{"compound": "CdI2-type hafnium disulphide", "system": "point defect Cu_Hf, site fraction 1/9", "method": "r2SCAN", "remark": "doubtful: it includes the strain energy of another functional's geometry", "substitution energy E_sub [eV]": 7.1}
{"compound": "tetragonal indium monotelluride", "system": "point defect Nb_In (10-fold site), site fraction 1/16", "method": "HSE06", "remark": "doubtful: it includes the strain energy of another functional's geometry", "substitution energy E_sub [eV]": 3.4}
{"compound": "trigonal NbS (niobium monosulfide)", "space_group": "P-3m1, no. 164", "system": "point defect Li_Nb, site fraction 1/18", "method": "r2SCAN", "substitution energy E_sub [eV]": -1.4}
{"compound": "monoclinic InBiO4 (indium bismuth oxide)", "space_group": "P2/c, no. 13", "system": "point defect Cl_O (next to 2 Bi and 1 In), site fraction 1/16", "method": "PBEsol", "substitution energy E_sub [eV]": 1.4}
{"compound": "A15 V3Ge", "system": "point defect As_Ge, site fraction 1/8", "method": "r2SCAN+SOC", "substitution energy E_sub [eV]": -0.6}
{"compound": "monoclinic V2WMoSi8 (vanadium tungsten molybdenum silicide)", "space_group": "P2/m, no. 10", "system": "point defect Nb_V (site 2 of 2), site fraction 1/4", "method": "BLYP", "remark": "doubtful: it includes the strain energy of another functional's geometry", "substitution energy E_sub [eV]": -0.1}
{"compound": "monoclinic TaSi2C3", "space_group": "Cm, no. 8", "system": "point defect Hf_Ta (site 2 of 2), site fraction 1/6", "method": "MACE-MPA-0 (machine-learned potential)", "substitution energy E_sub [eV]": -0.7}
{"compound": "monoclinic MgGa2Se2Te2", "space_group": "C2, no. 5", "system": "point defect Li_Mg, site fraction 1/5", "method": "r2SCAN", "substitution energy E_sub [eV]": 1.0}
{"compound": "hexagonal Ba4Ta2O9 (barium tantalum oxide)", "space_group": "P63/m, no. 176", "system": "point defect Bi_Ba (site 3 of 3), site fraction 1/8", "method": "SevenNet-l3i5 (machine-learned potential)", "substitution energy E_sub [eV]": 5.2}
{"compound": "Pt3In8Ga", "space_group": "Pm-3m", "system": "Al substituting for Pt, 1 in 6", "method": "MACE-MPA-0 (machine-learned potential)", "substitution energy E_sub [eV]": 1.8}
{"compound": "rhombohedral MgLa2GeO6", "space_group": "R-3, no. 148", "system": "point defect Hf_La, site fraction 1/8", "method": "HSE06", "remark": "doubtful: it includes the strain energy of another functional's geometry", "substitution energy E_sub [eV]": 4.3}
{"compound": "tetragonal NaMnBi intermetallic", "space_group": "P4/nmm, no. 129", "system": "point defect As_Bi, site fraction 1/8", "method": "MACE-MPA-0 (machine-learned potential)", "substitution energy E_sub [eV]": -0.8}
{"compound": "tetragonal Mg2CuAl intermetallic", "space_group": "P4mm, no. 99", "system": "point defect Ca_Mg (next to 1 Al, 4 Cu and 8 Mg), site fraction 1/16", "method": "PET-MAD-S 1.6 (machine-learned potential)", "substitution energy E_sub [eV]": 0.2}
{"compound": "cubic Rh7Ga intermetallic", "space_group": "Fm-3m, no. 225", "system": "point defect Zn_Ga, site fraction 1/4", "method": "PBEsol", "substitution energy E_sub [eV]": 0.7}
{"compound": "hexagonal Zr5Sn3P (zirconium tin phosphide)", "space_group": "P63/mcm, no. 193", "system": "point defect As_P, site fraction 1/4", "method": "PBEsol", "substitution energy E_sub [eV]": 0.7}
{"compound": "orthorhombic Ba2AuAg3Sn4 intermetallic", "space_group": "C222, no. 21", "system": "point defect Cs_Ba, site fraction 1/6", "method": "PBEsol", "substitution energy E_sub [eV]": 2.1}
{"compound": "monoclinic Pt3Si (platinum silicide)", "space_group": "C2/m, no. 12", "system": "point defect Pb_Si, site fraction 1/8", "method": "PBEsol", "substitution energy E_sub [eV]": 2.8}
{"compound": "tetragonal PtNi5Ga2 intermetallic", "space_group": "I4/mmm, no. 139", "system": "point defect Cu_Pt, site fraction 1/4", "method": "PBEsol", "substitution energy E_sub [eV]": 0.3}
{"compound": "monoclinic Hf2ZrNi2Si3 (hafnium zirconium nickel silicide)", "space_group": "C2/m, no. 12", "system": "point defect Pd_Ni (site 1 of 2), site fraction 1/12", "method": "MACE-MPA-0 (machine-learned potential)", "substitution energy E_sub [eV]": 0.1}
{"compound": "MnAl2Si", "space_group": "P63/mmc", "system": "Fe substituting for Al, 1 in 16", "method": "r2SCAN", "remark": "doubtful", "substitution energy E_sub [eV]": 0.3}
{"compound": "Cd4Hg2SSe5", "space_group": "R3", "system": "As substituting for Hg (site 1 of 2), 1 in 4", "method": "r2SCAN+D3(BJ)-ATM", "remark": "doubtful", "substitution energy E_sub [eV]": 2.2}
{"compound": "orthorhombic TaPd2 intermetallic", "space_group": "Immm, no. 71", "system": "point defect Co_Pd, site fraction 1/18", "method": "PBEsol", "substitution energy E_sub [eV]": 0.9}
{"compound": "monoclinic Y4In2O (yttrium indium oxide)", "space_group": "P21/m, no. 11", "system": "point defect C_O, site fraction 1/4", "method": "LDA", "remark": "doubtful: it includes the strain energy of another functional's geometry", "substitution energy E_sub [eV]": 6.9}
{"compound": "BaAu2Sn", "space_group": "P63/mmc", "system": "Pb substituting for Sn, 1 in 8", "method": "r2SCAN+SOC", "remark": "doubtful: it includes the strain energy of another functional's geometry", "substitution energy E_sub [eV]": 0.4}
{"compound": "CsRbAs3", "space_group": "Fmmm", "system": "K substituting for Cs, 1 in 6", "method": "MS0", "remark": "doubtful: it includes the strain energy of another functional's geometry", "substitution energy E_sub [eV]": 0.3}
{"compound": "W (tungsten)", "system": "point defect La_W, site fraction 1/32", "method": "BEEF-vdW", "substitution energy E_sub [eV]": 4.2}
{"compound": "tetragonal Ti2RhCuAl8 intermetallic", "space_group": "P4/mmm, no. 123", "system": "point defect Hg_Al (next to 5 Al, 2 Rh and 2 Ti), site fraction 1/16", "method": "BLYP", "remark": "doubtful: it includes the strain energy of another functional's geometry", "substitution energy E_sub [eV]": 0.4}
{"compound": "rhombohedral AgInSe2 (silver indium diselenide)", "space_group": "R-3m, no. 166", "system": "point defect Mg_Ag, site fraction 1/7", "method": "optB88-vdW", "remark": "doubtful: it includes the strain energy of another functional's geometry", "substitution energy E_sub [eV]": -2.3}
{"compound": "LaHg2Zn", "space_group": "Fm-3m", "system": "In substituting for Zn, 1 in 8", "method": "PET-OMat-S (machine-learned potential)", "substitution energy E_sub [eV]": -0.6}
{"compound": "monoclinic TeSe2", "space_group": "C2, no. 5", "system": "point defect Al_Te, site fraction 1/8", "method": "HSE06+D3(BJ)", "substitution energy E_sub [eV]": -1.3}
{"compound": "rhombohedral Sc8As3SeS4", "space_group": "R-3m, no. 166", "system": "point defect Te_S (site 1 of 2), site fraction 1/8", "method": "LDA", "remark": "doubtful: it includes the strain energy of another functional's geometry", "substitution energy E_sub [eV]": 2.9}
{"compound": "orthorhombic UOs2Si2 (uranium osmium silicide)", "space_group": "Fmmm, no. 69", "system": "point defect As_Si, site fraction 1/16", "method": "r2SCAN", "substitution energy E_sub [eV]": 0.6}